According to PBEsol, hexagonal Co1 Hf6 Se2 (P-62m) (uniaxial strain ∥ [1-100]: +2.4%, transverse dimensions constant) has a density of states within about 0.2 eV of the Fermi level of 0.538 states/eV per atom, an energy relative to the unstrained cell of 6.959 meV/atom and a uniaxial stress, positive in tension of 5.047 GPa.
At the rVV10 level, monoclinic C4H9PO4Se (Pc) shows a theoretical smallest direct gap of 3.413 eV.
According to TM, tetragonal Ba1 Co4 P8 Sr1 (P4/mmm) (+1% equibiaxial strain in (001)) has a density of states within about 0.4 eV of the Fermi level of 0.565 states/eV per atom.
At the r2SCAN level, V2Co4PtGeSi4 (I4mm) (at 5 GPa) shows a lattice constant a of 3.776 Å, a lattice constant c of 19.31 Å, a density of 8.659 g/cm³, a mean distance to the nearest neighbour of 2.398 Å, a shortest distance from Pt to its first shell of neighbours of 2.656 Å and a longest distance from Pt to its first shell of neighbours of 2.713 Å.